r²SCAN+rVV10 run on bare Pt(111), surface Pt atom (bonded to 9 Pt, and to Si of the adsorbate; 0.2 Å above the adsorbate-free surface's top heavy atom) beside the adsorbed product of the step SiH2Cl2 → SiH2Cl* + Cl*, coverage 0.94 per nm² (remark: the program warned about the relaxation's electronic state; the product may have lower forms) finished: shortest Pt–Pt bond = 2.72 Å, longest Pt–Pt bond = 2.89 Å, Pt–Si bond length to the adsorbate = 2.26 Å